Computed values

Within PBEsol, a Sb_Pt^{0} center in Ca2Pt3Sb (calcium platinum antimonide) [R-3m] (24-atom supercell, referenced to the pure elements) (remark: doubtful) is found to have an energy of formation of 1.16 eV.
Within PET-OMAD-S (machine-learned potential), a W_Ti center in Zr3Ti3Ge2P [P-62m] (on 1 of 9 sublattice sites) is found to have a substitutional energy of 1.03 eV.
A Ga_Cr^{0} center in Cr2FeGaN (chromium iron gallium nitride) [P4/mmm] (30-atom supercell, referenced to the pure elements) was studied in PBEsol (remark: doubtful), where its energy of formation equals 2.30 eV.
In4GaTe4Se [Imm2] was studied in PBEsol, where its Debye characteristic temperature from elastic data equals 171.4 K.
Sr2MnSi2O7 melilite was studied in PBEsol+DMFT, where its largest persistent d-electron local moment in the paramagnet equals 4.836 μ_B and its largest instantaneous d-shell moment m_inst equals 4.853 μ_B.
Within r²SCAN, MgYNi2Ga2 [P-3m1] is found to have a cell parameter a of 4.165 Å, a unit cell dimension c of 6.608 Å, a ρ_calc of 6.189 g/cm^3, an average nearest-neighbor distance of 2.569 Å and a separation of the closest pair of atoms of 2.411 Å.
Within HSEsol, the (110) face of RuPdGa2 intermetallic [Fm-3m] (8.5 Å thick layer) (remark: doubtful: it includes the strain energy of another functional's geometry) is found to have a surface energy σ of 1.51 J/m^2.
AgCuHgSiS4 [I-4] was studied in PBEsol, where its orientationally averaged effective hole mass (harmonic average) equals 0.289 mₑ, its shear modulus (VRH average) equals 23.20 GPa, its aggregate Young's modulus Y (VRH) equals 63.23 GPa, its single-crystal elastic constant C11 equals 99.09 GPa and its single-crystal elastic constant C12 equals 68.85 GPa.
Within MACE-MPA-0+D3(BJ) (machine-learned potential), a N_S center (site 1 of 2) in Hf3ZrS2Se6 [P3m1] (on 1 of 8 sublattice sites) is found to have a substitutional energy of 0.97 eV.
The (11-20) face of MgHf2C (magnesium hafnium carbide) [R-3m] (9.8 Å thick layer) was studied in r2SCAN+SOC, where its density of electronic states g(E) within roughly 0.2 eV on either side of the Fermi level equals 0.697 states/eV per atom.
Within HSE06, Se substituting for Te (next to 2 Hg and 2 Mg) in MgHg2Te3 [Cm] (1 in 18) (remark: doubtful: it includes the strain energy of another functional's geometry) is found to have a substitutional energy of -0.33 eV.
Within rev-vdW-DF2, manganese disulphide [R-3m] is found to have a net magnetization of 0.93 μB per atom.
Within PBEsol, a (0001) film of IrZn2Ge (about 8 Å thick (on the ordered crystal's own axes), with Hg for the outermost Zn) is found to have a work function of 5.19 eV.
Ba7Al4Ge9 (barium aluminum germanide) [Fmm2] was studied in r²SCAN, where its cell parameter a equals 10.40 Å, its length of lattice vector b equals 25.77 Å and its unit cell dimension c equals 8.699 Å.
P substituting for O in Li8IrO6 [R-3] (16.7% P) was studied in PBEsol, where its density of electronic states g(E) within roughly 0.4 eV on either side of the Fermi level equals 0.255 states/eV per atom, its spin polarization near the Fermi level equals -3.09 %, its total spin moment m_s of the cell equals 1.585 μ_B and its maximum local spin moment equals 0.416 μ_B.
A slab cut parallel to the (0001) plane of Ru2IrO6 (ruthenium iridium oxide) (slab thickness ca. 8 Å, Miller indices {111} in the underlying cubic lattice, S substitution at the outermost O positions) was studied in PBEsol, where its density of electronic states g(E) within roughly 0.2 eV on either side of the Fermi level equals 0.570 states/eV per atom.